DFT results

* RbZn(SO4)Cl [P21/c]: r2SCAN meta-GGA magnitude of e²qQ/h at the Zn site 8.77 MHz, maximum zinc nuclear quadrupole resonance (NQR) frequency 2.62 MHz, main component V_zz of the EFG tensor at S -2.85 ×10²¹ V/m², sulfur electric field gradient (EFG) asymmetry parameter 0.35, magnitude of e²qQ/h at the S site 4.78 MHz, maximum sulfur nuclear quadrupole resonance (NQR) frequency 2.44 MHz
* ordered Ba1.5Sr0.5Mg [No. 99]: r2SCAN meta-GGA modulus of elasticity in shear 9.8 GPa, modulus of elasticity 23.5 GPa, Poisson ratio (ν) 0.20, density 3.10 g/cc, bulk modulus of elasticity 13.2 GPa, universal anisotropy factor A_U 0.28
* LiH4IO6·H2O [No. 2]: r2SCAN+rVV10 energy above the convex hull 20 meV per atom, atomisation energy per atom 3.44 eV per atom, density 3.19 g/cc, formation enthalpy with spin-orbit coupling -0.969 eV per atom
* CoRh4Zn2Sn [No. 123]: r2SCAN meta-GGA ω_p 3.98 eV, root-mean-square Fermi velocity 5.63 ×10⁵ m/s, λ × ρ_0 21.1 ×10⁻¹⁶ Ω m², lowest free-carrier plasma energy 3.79 eV, maximum plasma energy ħω_p 4.08 eV, product of resistivity and electron mean free path along the most favourable axis 19.1 ×10⁻¹⁶ Ω m²
* Sc2HfInC [P4/mmm]: r2SCAN meta-GGA K_0 120 GPa
* Cs2Cd2S3 [No. 12]: r2SCAN+rVV10 main component V_zz of the EFG tensor at Cs 9.60 ×10²¹ V/m², cesium electric field gradient (EFG) asymmetry parameter 0.83, magnitude of e²qQ/h at the Cs site 0.796 MHz, maximum cesium nuclear quadrupole resonance (NQR) frequency 0.158 MHz, main component V_zz of the EFG tensor at Cd 5.56 ×10²¹ V/m², cadmium electric field gradient (EFG) asymmetry parameter 0.48
* LaTaN3 [P21/c]: r2SCAN meta-GGA electron DOS effective mass 2.0 m_0, effective density of states in the conduction band at 300 K 6.9e+19 cm⁻³, spacing of the two lowest CBs 0.34 eV, m_h* 1.0 m_0, hole density-of-states effective mass 0.96 m_0, N_v at 300 K 2.3e+19 cm⁻³
* La6ScMg5 [No. 65]: r2SCAN meta-GGA average Bader volume per La atom 32.9 Å³, average Bader volume per Sc atom 36.4 Å³, average Bader volume per Mg atom 28.8 Å³